Calculated properties

We ran r²SCAN+rVV10 on the reaction SiCl4 → SiCl3* + Cl* (dissociative adsorption) on bare Si(100), with buckled dimers (p(2×2)) (1.18 nm² cell) (remark: not checked against measurements) and found that its E_ads before reaction (negative = bound) is -0.44 eV, its product energy relative to the isolated reactants is -2.29 eV and its reaction energy (from the separated reactants to the product, at the best site found) is -2.61 eV.

We ran ωB97M-V//r²SCAN+rVV10 on the reaction O-H* + SiMe3(OMe) → O-SiMe2(OMe)* + CH4 (first ligand exchange) on hydroxylated α-cristobalite SiO₂(101) with 4.9 single silanols per nm² (1.63 nm² cell) (remark: not checked against measurements) and found that its reactant adsorption energy (negative if bound) is -0.81 eV, its reaction energy after desorption of the gaseous product, relative to the separated reactants is -1.87 eV, its E_rxn with the gaseous product still adsorbed, relative to the separated reactants is -2.06 eV and its product desorption energy is 0.19 eV.

We ran rev-vdW-DF2//r²SCAN+rVV10 on the etch step (*Ge)3GeCl + H(g) → (*Ge)2GeHCl + *Ge• (H• breaking the Ge-Ge back bond) on Ge(111) with a full layer of Cl, one on each top Ge atom (1.25 nm² cell) (remark: not checked against measurements) and found that its reactant adsorption energy before reaction (negative means binding) is -0.06 eV.

When the etch step H2O2(g) → H2O (near the surface, with no covalent bond to it) + O (on the site's own Ge and its neighbour Si), with the surface's Ge-Si (the named bond) parted (the first reaction of H2O2 near the Ge-Si dimer bond of (*Si)2(*SiH)GeH) on Si₀.₅Ge₀.₅(100) (2×1) reconstruction with one H on each atom of the dimers (at a site where one Si atom starts bonded to H at 1.49, Ge at 2.38, Ge at 2.39, Ge at 2.44 Å, 1.22 nm² cell) is calculated with HSE06-D3(BJ)//r²SCAN+rVV10 with a ωB97M-V cluster correction (remark: not checked against measurements; one random arrangement of the alloy), the reactant adsorption energy before reaction (negative means binding) is -0.24 eV and the ΔE_rxn (separated reactants → product) is -4.80 eV.

We ran rev-vdW-DF2//r²SCAN+rVV10 on the reaction O-GaMe2* + H2O → O-GaMe(OH)* + CH4 (co-reactant's ligand exchange; following O-H* + GaMe3 → O-GaMe2* + CH4; the grafted Ga is bonded to one O and one OH of the surface) on hydroxylated β-Ga2O3(010), with 5.8 terminal OH and 5.8 bridging OH per nm² (1.37 nm² cell) (remark: not checked against measurements) and found that its reactant adsorption energy (negative if bound) is -0.76 eV, its reaction energy after desorption of the gaseous product, relative to the separated reactants is -1.03 eV, its overall reaction energy at the best site found, separated reactants to separated products is -1.60 eV, its E_rxn with the gaseous product still adsorbed, relative to the separated reactants is -1.14 eV and its product desorption energy is 0.10 eV.

When the etch step CH2F2(g) → CH2F (on 1 N) + F (on 1 Si) (CH2F2 breaking its C-F bond) on bare β-Si3N4(0001) (1.50 nm² cell) is calculated with RPBE//r²SCAN+rVV10 (remark: not checked against measurements; the surface is metastable, as it has a lower form), the E_ads of the reactant (negative if bound) is -0.27 eV and the ΔE (separated reactants → product) is -2.44 eV.